{"formula": "gas-phase dissociative ionization e⁻ + InEtCl2 → InEtCl⁺ + Cl + 2 e⁻", "xc": "PBE0-D3(BJ)//ωB97X-D3(BJ)", "remark": "not checked against measurements", "thermochemical reaction threshold ΔE(0 K) [eV]": 10.66}
{"formula": "the gas-phase dissociative ionization e⁻ + HNMe2 → NHMe⁺ (rearranged) + CH3 + 2 e⁻", "case": "parent molecule: dimethylamine", "xc": "CCSD(T)//ωB97X-D3(BJ)", "thermochemical reaction threshold ΔE(0 K) [eV]": 9.36}
{"formula": "O⁺ fragment ion production via e⁻ + ReOBr → ReBr + O⁺ + 2e⁻ in the gas phase", "xc": "PBE0-D3(BJ)//ωB97X-D3(BJ)", "remark": "not checked against measurements; includes a large, rough spin-orbit shift; a ground state's spin is unsure", "thermochemical reaction threshold ΔE(0 K) [eV]": 20.38}
{"formula": "F-atom loss on electron ionization of gaseous RuF(CO) (products: Ru(CO)⁺ + F + 2 e⁻)", "xc": "PBE0-D3(BJ)//ωB97X-D3(BJ)", "remark": "not checked against measurements", "thermochemical reaction threshold ΔE(0 K) [eV]": 11.85}
{"formula": "gas-phase DEA pathway from Si(OH)3 to the fragment anion OH⁻ and its neutral counterpart Si(OH)2", "xc": "CCSD(T)//ωB97X-D3(BJ)", "remark": "not checked against measurements", "thermochemical reaction threshold ΔE(0 K) [eV]": 1.61}
{"formula": "the gas-phase dissociative ionization e⁻ + SiCl2(SMe) → SiCl2⁺ + SMe + 2 e⁻", "xc": "r2SCAN-D4//ωB97X-D3(BJ)", "remark": "not checked against measurements", "thermochemical reaction threshold ΔE(0 K) [eV]": 11.47}
{"formula": "gas-phase DEA channel Sb(NH2)2 + e⁻ → Sb(NH2)⁻ + NH2", "xc": "B2GP-PLYP-D3(BJ)//ωB97X-D3(BJ)", "remark": "not checked against measurements", "thermochemical reaction threshold ΔE(0 K) [eV]": 1.68}
{"formula": "gas-phase DEA reaction CF3CH=CF2 + e⁻ → CF2CHCF2 + F⁻", "case": "parent molecule: 1,1,3,3,3-pentafluoropropene", "xc": "B2GP-PLYP-D3(BJ)//ωB97X-D3(BJ)", "remark": "not checked against measurements", "thermochemical reaction threshold ΔE(0 K) [eV]": 1.63}
{"formula": "gas-phase dissociative electron attachment e⁻ + NbMe2 → NbMe⁻ + CH3", "xc": "B2GP-PLYP-D3(BJ)//ωB97X-D3(BJ)", "remark": "not checked against measurements; a ground state's spin is unsure; spin-contaminated", "thermochemical reaction threshold ΔE(0 K) [eV]": 2.23}
{"formula": "the gas-phase ion-pair formation e⁻ + IrO2H → IrO2⁺ + H⁻ + e⁻", "xc": "B2GP-PLYP-D3(BJ)//ωB97X-D3(BJ)", "remark": "not checked against measurements", "thermochemical reaction threshold ΔE(0 K) [eV]": 13.18}
{"formula": "gas-phase dissociative electron attachment e⁻ + i-C3F7OCH3 → CH3OCFCF3 + CF3⁻", "case": "parent molecule: heptafluoroisopropyl methyl ether", "xc": "B2GP-PLYP-D3(BJ)//ωB97X-D3(BJ)", "remark": "not checked against measurements", "thermochemical reaction threshold ΔE(0 K) [eV]": 1.96}
{"formula": "gas-phase dissociative ionization e⁻ + HfCp(OH)2 → HfCp(OH)⁺ + OH + 2 e⁻", "xc": "B2GP-PLYP-D3(BJ)//ωB97X-D3(BJ)", "remark": "not checked against measurements", "thermochemical reaction threshold ΔE(0 K) [eV]": 11.57}